{"compound": "HF with formic acid, 235 °C, 3000 Pa", "method": "PBE-D3", "remark": "the pressure is the additive's, beside 1,000 Pa of HF", "helper-assisted transition-state energy on nitride [eV]": -0.55, "share of the nitride etch rate (ER) from the helper molecule": 0.93, "co-reactant-assisted TS energy on oxide [eV]": 0.03, "base-10 logarithm of the selectivity for nitride": 4.24}